Q: What does r2SCAN give for rock-salt SrO (at 300 K)?
A: The frequency at 50% cumulative lattice thermal conductivity is 51 1/cm and the frequency at 90% cumulative lattice thermal conductivity is 158 1/cm.